Calculated properties

Calculations on an m-HfO2 (-111) slab in vacuum (P21/c, 6 cation layers) (clean surfaces, 1 Be substituting for Hf and 1 O vacancy per 44 Å² cell, dopants in the subsurface (second) cation layer) with one-shot HSE06 on r²SCAN+rVV10 orbitals and geometries (remark: not checked against measurements) yield a solution energy (taking up wurtzite BeO and giving off monoclinic HfO2) of 2.485 eV per Be.